Calculated properties

Formula; Symmetry; Functional; E_f [eV/atom]
Sr2SmIn; #225; PET-OMat-S (machine-learned potential); 0.02
Na2MnAlF7; #74; PBE+U; -3.34